First-principles data

Calculations on Ge3Si [P-4m2] with PBEsol yield an E_form of 0.02 eV atom⁻¹.

With LDA, we obtain for OsO3 [Pm-3m, No. 221] (remark: doubtful) a density of states within about 0.4 eV of the Fermi energy of 0.367 states/eV per atom.

With PET-OMat-S (machine-learned potential), we obtain for Nb2W3C2N3 [P3m1] an E_form of -0.48 eV atom⁻¹.

Calculations on a two-dimensional (2D) nanosheet of AsSbCl3I3 with MS2 (remark: doubtful) yield an ionization potential (IP) of 7.06 eV.

With PBE, we obtain for a P-for-Ge substitution (P_Ge) (next to 4 Sn) in Sn3Ge2Si [P3m1, No. 156] (doped with 25% phosphorus) a density of states within about 0.4 eV of the Fermi energy of 0.188 states/eV per atom.

Calculations on TaVN2 [P31m, No. 157] with PBE yield a calculated density of 10.26 g/cc, an average nearest-neighbor distance of 2.020 Å, a cell length a of 5.101 Å, a lattice constant c of 5.602 Å and an average distance from V to its 3 nearest neighbors of 2.029 Å.

With HSE06@PBE, we obtain for the (11-20) GaAlN2 surface [P3m1, No. 156] (t_film = 7.8 Å) an ionization potential (IP) of 6.52 eV.

With TPSS, we obtain for a neutral Pt-on-Se antisite defect (Pt_Se) (next to 2 Pd and 1 Se) in PtPdSe2S2 [P-1, No. 2] (24-atom host supercell, chemical potentials taken from the elemental phases) (remark: doubtful: it includes the strain energy of another functional's geometry) a formation energy E_f of 1.59 eV.

Calculations on Y3GaAlN5 [Cm, No. 8] with PET-MAD-S 1.6 (machine-learned potential) yield an E_form of -1.38 eV atom⁻¹.

Calculations on EuSnN2 [P3m1, No. 156] with PET-OMat-S (machine-learned potential) (remark: without LO-TO splitting) yield a top zone-centre optical mode of 577 cm^-1.

With PBE, we obtain for the (11-20) AgHf2N3 surface [R-3m, No. 166] (t_film = 9.8 Å) (remark: doubtful: it includes the strain energy of another functional's geometry) a surface formation energy of 1.72 J m-2.

With r²SCAN, we obtain for the (010) NiAl3 surface [P2_1/m, No. 11] (t_film = 4.3 Å) (remark: doubtful: it includes the strain energy of another functional's geometry) a surface formation energy of 1.40 J m-2.

Calculations on the (10-10) ω-Ti surface (t_film = 18.5 Å) with PBE yield a density of states within about 0.2 eV of the Fermi energy of 1.137 states/eV per atom.

With r²SCAN, we obtain for the (100) HfZrS4 surface [I-4m2, No. 119] (t_film = 5.1 Å) an ionization potential (IP) of 6.52 eV.

Calculations on the (11-20) RbLaO2 surface [R-3m, No. 166] (t_film = 3.8 Å) with PBE yield an ionization potential (IP) of 3.36 eV.

With TPSS, we obtain for a Pb-for-Bi substitution (Pb_Bi) in Ag3Bi [Pm-3m, No. 221] (substituted fraction x = 1/8) a density of states within about 0.4 eV of the Fermi energy of 0.290 states/eV per atom.

With PBEsol, we obtain for a neutral Cr-site vacancy (V_Cr) in O3-type NaCrS2 [R-3m, No. 166] (simulation box of 28 atoms) a net μ_spin per cell of 15 μB and a highest spin moment of any atom of 2.339 μB.

Calculations on a Fe-for-W substitution (Fe_W) (site 2 of 2) in W3MoSe8 [P-6m2, No. 187] (substituted fraction x = 1/9) with PBE yield a theoretical largest Eg near the Fermi energy of 0.368 eV and a theoretical gap between the highest occupied and lowest unoccupied levels of 0.000 eV.

Calculations on the (010) K2NaAlAs2 surface [Ibam, No. 72] (t_film = 15.1 Å) with HSE06@PBE yield an electron affinity of 1.09 eV.

Calculations on a neutral Zr-on-Mo antisite in ZrMo2 [I41/amd] (under -0.8% of biaxial strain in the (001) plane, 24-atom cell) with optB88-vdW yield a density of states within about 0.4 eV of the Fermi energy of 0.701 states/eV per atom.

With PBE, we obtain for Sc2AlN3 [P-3m1] a theoretical energy band gap of 0.39 eV.

With PBEsol, we obtain for AlBN2 [P3m1, No. 156] (with -1% equibiaxial strain applied parallel to (0001)) a cell length a of 2.823 Å and a lattice constant c of 4.682 Å.

With r²SCAN, we obtain for the (100) surface of AgCuAl [I4mm] (11.0 Å film) (remark: doubtful) a density of states within about 0.2 eV of the Fermi energy of 0.277 states/eV per atom.

With revPBE, we obtain for the (100) VMnP surface [P4/nmm, No. 129] (t_film = 8.7 Å) (remark: doubtful) a magnetic moment of 0.50 μB/atom.